Crystal; Symmetry; Case; Theory; Result
Ni3Pd; -; (111)-oriented slab, approx. thickness 8 Å, Co instead of the outermost Ni; DFT-PBE; "average nearest-neighbor distance ⟨dNN⟩ 2.486 Å; vertical distance between the top and bottom atoms 6.534 Å; distance from a substituent to the closest unsubstituted atom of the slab 2.455 Å"
Mo3SSe3Te2; -; neutral selenium vacancy defect (site 2 of 3) in a sheet, 27-site supercell; revPBE; "calculated largest eigenvalue gap in the neighborhood of the Fermi level 0.816 eV; calculated ε(lowest unoccupied) − ε(highest occupied) 0.816 eV"
Hf3TiTe8; P2/m; -; DFT-PBE; calculated VBM–CBM gap 0.00 eV
Zr2Co2In; P4/mbm; (100)-oriented surface, 10.6-Å-thick slab; DFT-PBEsol; γ_surf 1.94 J m-2